Calculations on gaseous MoF4Cl (name: chlorotetrafluoromolybdenum) with ωB97X-D3(BJ) yield a maximum bond angle θ(F-Mo-F) of 177 deg.
Calculations on gaseous MoMeF5⁻ (doublet, anion of: pentafluoro(methyl)molybdenum) with ωB97X-D3(BJ) yield a maximum bond angle θ(F-Mo-F) of 172 deg.